the reaction CHC(CH)O* → CHCO* + CH* on Ru(10-15) by harmonic transition-state theory on optB88-vdW//rev-vdW-DF2 (remark: the same calculation in rev-vdW-DF2 missed its lab check on barriers) → log10 of the forward rate constant in s⁻¹ (200 °C) 3.2, log10 of the forward rate constant in s⁻¹ (300 °C) 5.0, log10 of the forward rate constant in s⁻¹ (400 °C) 6.3, log10 of the backward rate constant in s⁻¹ (300 °C, per site at unit coverages) -0.3
CFO* dissociation to CO* + F* at the (110) surface of tungsten by harmonic transition-state theory on r2SCAN+rVV10//rev-vdW-DF2 (remark: the same calculation in rev-vdW-DF2 missed its lab check on barriers) → log10 of the forward rate constant in s⁻¹ (200 °C) 10.2, log10 of the forward rate constant in s⁻¹ (300 °C) 10.7, log10 of the forward rate constant in s⁻¹ (400 °C) 11.0, log10 of the backward rate constant in s⁻¹ (300 °C, per site at unit coverages) -1.9
the reaction Mo((CH3)3CNH)((CH3)3CN)(NH)* → Mo((CH3)3CNH2)((CH3)3CN)N* on Mo/N-terminated β-Mo2N(001) by harmonic transition-state theory on optB88-vdW//rev-vdW-DF2 (remark: the same calculation in rev-vdW-DF2 missed its lab check on barriers) → log10 of the forward rate constant in s⁻¹ (200 °C) -8.0, log10 of the forward rate constant in s⁻¹ (300 °C) -4.3, log10 of the forward rate constant in s⁻¹ (400 °C) -1.7, log10 of the backward rate constant in s⁻¹ (300 °C) 1.7
reaction cyclo[CCHCHCHCH]* → cyclo[CCCHCHCH]* + H* on Al/Sc-terminated Al3Sc(111) precovered with 13.8 Al per nm², periodic surface cell of 1.16 square nanometres by harmonic transition-state theory on RPBE//rev-vdW-DF2 → log10 of the forward rate constant in s⁻¹ (200 °C) 3.7, log10 of the forward rate constant in s⁻¹ (300 °C) 5.4, log10 of the forward rate constant in s⁻¹ (400 °C) 6.6
*SiF$_3$ → *SiF$_2$ + *F on NbSi$_2$(10-12) (Si-terminated) by harmonic transition-state theory on r2SCAN+rVV10//rev-vdW-DF2 (remark: the same calculation in rev-vdW-DF2 missed its lab check on barriers) → log10 of the forward rate constant in s⁻¹ (200 °C) 10.3, log10 of the forward rate constant in s⁻¹ (300 °C) 10.6, log10 of the forward rate constant in s⁻¹ (400 °C) 10.9, log10 of the backward rate constant in s⁻¹ (300 °C, per site at unit coverages) 12.8
reaction TiI4* + SiH3* → TiI3* + SiH3I* on Si-terminated C49-TiSi2(021) (axes a < c < b) by harmonic transition-state theory on r2SCAN+rVV10//rev-vdW-DF2 (remark: the same calculation in rev-vdW-DF2 missed its lab check on barriers; the surface itself rearranges; further bonds break past the saddle) → log10 of the forward rate constant in s⁻¹ (200 °C, per site at unit coverages) -3.7, log10 of the forward rate constant in s⁻¹ (300 °C, per site at unit coverages) -0.9, log10 of the forward rate constant in s⁻¹ (400 °C, per site at unit coverages) 1.0, log10 of the backward rate constant in s⁻¹ (300 °C, per site at unit coverages) 8.2
reaction between the adsorbates Ti(N(CH$_3$)$_2$)2Cl$_2$ and AlH(CH$_3$)$_2$ that leaves Ti(N(CH$_3$)$_2$)2Cl and AlH(CH$_3$)$_2$Cl bound to the aluminum-terminated (110) face of Al$_3$Ti by harmonic transition-state theory on rev-vdW-DF2 (remark: this method missed its lab check on barriers; the program warned about an electronic state) → log10 of the forward rate constant in s⁻¹ (200 °C, per site at unit coverages) 6.8, log10 of the forward rate constant in s⁻¹ (300 °C, per site at unit coverages) 7.9, log10 of the forward rate constant in s⁻¹ (400 °C, per site at unit coverages) 8.7, log10 of the backward rate constant in s⁻¹ (300 °C, per site at unit coverages) 6.6
Cl ligand transfer (C5H5)TiCl3(a) + Al(CH$_3$)$_2$Cl(a) → (C5H5)TiCl2(a) + Al(CH$_3$)$_2$Cl$_2$(a) on the γ-TiAl(110) facet terminated by aluminum by harmonic transition-state theory on rev-vdW-DF2 (remark: this method missed its lab check on barriers; the program warned about an electronic state; a lower minimum lies just before the saddle; only an estimate, as no saddle converged; further bonds break past the saddle) → log10 of the forward rate constant in s⁻¹ (200 °C, per site at unit coverages) 9.7, log10 of the forward rate constant in s⁻¹ (300 °C, per site at unit coverages) 9.9, log10 of the forward rate constant in s⁻¹ (400 °C, per site at unit coverages) 10.1
IrF$_3$* dissociation to IrF$_2$* + F* at the (111) surface of iridium by harmonic transition-state theory on optB88-vdW//rev-vdW-DF2 (remark: the same calculation in rev-vdW-DF2 missed its lab check on barriers) → log10 of the forward rate constant in s⁻¹ (200 °C) 7.5, log10 of the forward rate constant in s⁻¹ (300 °C) 8.5, log10 of the forward rate constant in s⁻¹ (400 °C) 9.3, log10 of the backward rate constant in s⁻¹ (300 °C, per site at unit coverages) 9.5
the reaction CH3C(N)(O)N* → CH3C(N)N* + O* on Cu(111) by harmonic transition-state theory on rev-vdW-DF2 (remark: this method missed its lab check on barriers) → log10 of the forward rate constant in s⁻¹ (200 °C) 11.6, log10 of the forward rate constant in s⁻¹ (300 °C) 11.9, log10 of the forward rate constant in s⁻¹ (400 °C) 12.1, log10 of the backward rate constant in s⁻¹ (300 °C, per site at unit coverages) 0.5
ZnF$_2$* dissociation to ZnF* + F* at the (111) surface of rhodium by harmonic transition-state theory on RPBE//rev-vdW-DF2 → log10 of the forward rate constant in s⁻¹ (200 °C) 10.8, log10 of the forward rate constant in s⁻¹ (300 °C) 11.2, log10 of the forward rate constant in s⁻¹ (400 °C) 11.4, log10 of the backward rate constant in s⁻¹ (300 °C, per site at unit coverages) 11.3, log10 of the reaction probability per collision from the gas (300 °C) 0.0
loss of one H from AlH$_2$(N(CH$_3$)$_2$)* to form AlH(N(CH$_3$)$_2$)* and H* on mixed Al/Co-terminated CoAl(110) by harmonic transition-state theory on r2SCAN+rVV10//rev-vdW-DF2 (remark: the same calculation in rev-vdW-DF2 missed its lab check on barriers; the slab's lower magnetic state isn't used) → log10 of the forward rate constant in s⁻¹ (200 °C) 13.0, log10 of the forward rate constant in s⁻¹ (300 °C) 13.1, log10 of the forward rate constant in s⁻¹ (400 °C) 13.1, log10 of the backward rate constant in s⁻¹ (300 °C, per site at unit coverages) 11.8, log10 of the reaction probability per collision from the gas (300 °C) 0.0
surface reaction SiI$_2$N(C(CH$_3$)(NCH$_3$))(CH$_3$)(ads) → SiIN(C(CH$_3$)(NCH$_3$))(CH$_3$)(ads) + I(ads) on IrSi(011) with Si termination (lattice parameters b < a < c) by harmonic transition-state theory on RPBE//rev-vdW-DF2 (remark: no saddle, as the path falls straight to the products) → log10 of the forward rate constant in s⁻¹ (200 °C) 9.6, log10 of the forward rate constant in s⁻¹ (300 °C) 10.0, log10 of the forward rate constant in s⁻¹ (400 °C) 10.3, log10 of the backward rate constant in s⁻¹ (300 °C, per site at unit coverages) 1.2
reaction NiF* → Ni* + F* on Ni-terminated δ-Ni2Si(100) (axes b < a < c) by harmonic transition-state theory on r2SCAN+rVV10//rev-vdW-DF2 (remark: the same calculation in rev-vdW-DF2 missed its lab check on barriers; the saddle is mainly another motion than the bond's breaking) → log10 of the forward rate constant in s⁻¹ (200 °C) 9.6, log10 of the forward rate constant in s⁻¹ (300 °C) 10.2, log10 of the forward rate constant in s⁻¹ (400 °C) 10.6, log10 of the backward rate constant in s⁻¹ (300 °C, per site at unit coverages) 6.2
surface dissociation step CH$_3$CCC(CH$_3$)O* + * → CH$_3$CCCCH$_3$* + O* on Al/Ni-terminated NiAl(110) by harmonic transition-state theory on rev-vdW-DF2 (remark: this method missed its lab check on barriers) → log10 of the forward rate constant in s⁻¹ (200 °C) 4.1, log10 of the forward rate constant in s⁻¹ (300 °C) 5.6, log10 of the forward rate constant in s⁻¹ (400 °C) 6.7, log10 of the backward rate constant in s⁻¹ (300 °C, per site at unit coverages) 3.0, log10 of the reaction probability per collision from the gas (300 °C) 0.0
reaction AlH(CH3)2Cl* + RhCl2* → Al(CH3)2Cl* + RhHCl2* on the Al/Rh-terminated RhAl(110) surface by harmonic transition-state theory on optB88-vdW//rev-vdW-DF2 (remark: the same calculation in rev-vdW-DF2 missed its lab check on barriers; a bond is so stretched that an adsorbate may be little more than its pieces; close to its periodic image, so may depend on the cell's size; only an estimate, as no saddle converged; further bonds break past the saddle) → log10 of the forward rate constant in s⁻¹ (200 °C, per site at unit coverages) 5.6, log10 of the forward rate constant in s⁻¹ (300 °C, per site at unit coverages) 6.9, log10 of the forward rate constant in s⁻¹ (400 °C, per site at unit coverages) 7.8
surface reaction H$_2$O(ads) + O(ads) → 2 OH(ads) on Co/Si-terminated CoSi(100) by harmonic transition-state theory on rev-vdW-DF2 (remark: this method missed its lab check on barriers; a lower minimum lies just before the saddle) → log10 of the forward rate constant in s⁻¹ (200 °C, per site at unit coverages) 12.8, log10 of the forward rate constant in s⁻¹ (300 °C, per site at unit coverages) 12.6, log10 of the forward rate constant in s⁻¹ (400 °C, per site at unit coverages) 12.5
the reaction Mo(N(CH3)2)4* → Mo(CH3NCH2)(N(CH3)2)3* + H* on Mo(110) precovered with 1.7 N(CH3)2 per nm², 1.75 nm² cell by harmonic transition-state theory on optB88-vdW//rev-vdW-DF2 (remark: the same calculation in rev-vdW-DF2 missed its lab check on clean surfaces' barriers; may be too fast, as any rise to the separated fragments isn't counted) → log10 of the forward rate constant in s⁻¹ (200 °C) 9.0, log10 of the forward rate constant in s⁻¹ (300 °C) 9.6, log10 of the forward rate constant in s⁻¹ (400 °C) 10.0, log10 of the reaction probability per collision from the gas (300 °C, if the layer doesn't block it) 0.0
step in which adsorbed CH$_3$CH(C)NCHCNCCH$_2$ and adsorbed O react to give adsorbed CH$_3$CH(C)NCHCNCCH and adsorbed OH on Ni(111) by harmonic transition-state theory on r2SCAN+rVV10//rev-vdW-DF2 (remark: the same calculation in rev-vdW-DF2 missed its lab check on barriers; its magnetic state may differ from rev-vdW-DF2's) → log10 of the forward rate constant in s⁻¹ (200 °C, per site at unit coverages) 5.8, log10 of the forward rate constant in s⁻¹ (300 °C, per site at unit coverages) 7.1, log10 of the forward rate constant in s⁻¹ (400 °C, per site at unit coverages) 8.1, log10 of the backward rate constant in s⁻¹ (300 °C, per site at unit coverages) 6.1
the reaction OH* → H* + O* on Ni/Si-terminated NiSi(111) by harmonic transition-state theory on optB88-vdW//rev-vdW-DF2 (remark: the same calculation in rev-vdW-DF2 missed its lab check on barriers) → log10 of the forward rate constant in s⁻¹ (200 °C) 3.2, log10 of the forward rate constant in s⁻¹ (300 °C) 4.7, log10 of the forward rate constant in s⁻¹ (400 °C) 5.8, log10 of the backward rate constant in s⁻¹ (300 °C, per site at unit coverages) 0.1
*AlHCl → *AlCl + *H on Al$_3$Ta(110) (Al-terminated) by harmonic transition-state theory on RPBE//rev-vdW-DF2 → log10 of the forward rate constant in s⁻¹ (200 °C) 6.5, log10 of the forward rate constant in s⁻¹ (300 °C) 7.8, log10 of the forward rate constant in s⁻¹ (400 °C) 8.6
reaction Co(CO)* → Co* + CO* on Si-terminated CoSi2(111) precovered with 2.7 Co per nm², periodic surface cell of 1.12 square nanometres by harmonic transition-state theory on optB88-vdW//rev-vdW-DF2 (remark: the same calculation in rev-vdW-DF2 missed its lab check on clean surfaces' barriers; only an estimate, as no saddle converged) → log10 of the forward rate constant in s⁻¹ (200 °C) 0.8, log10 of the forward rate constant in s⁻¹ (300 °C) 2.8, log10 of the forward rate constant in s⁻¹ (400 °C) 4.2
reaction Zn(iPr-amd)(C2H5)* → Zn(C2H5)* + iPr-amd* on Co(0001), iPr-amd: N,N'-diisopropylacetamidinate by harmonic transition-state theory on rev-vdW-DF2 (remark: this method missed its lab check on barriers) → log10 of the forward rate constant in s⁻¹ (200 °C) 11.2, log10 of the forward rate constant in s⁻¹ (300 °C) 11.3, log10 of the forward rate constant in s⁻¹ (400 °C) 11.4, log10 of the backward rate constant in s⁻¹ (300 °C, per site at unit coverages) 7.1, log10 of the reaction probability per collision from the gas (300 °C) 0.0
SiF$_2$CH$_3$(ads) → CH$_3$(ads) + SiF$_2$(ads) on PtSi(011) with Si termination, axes b < a < c by harmonic transition-state theory on optB88-vdW//rev-vdW-DF2 (remark: the same calculation in rev-vdW-DF2 missed its lab check on barriers) → log10 of the forward rate constant in s⁻¹ (200 °C) -2.0, log10 of the forward rate constant in s⁻¹ (300 °C) 0.5, log10 of the forward rate constant in s⁻¹ (400 °C) 2.2, log10 of the backward rate constant in s⁻¹ (300 °C, per site at unit coverages) -1.3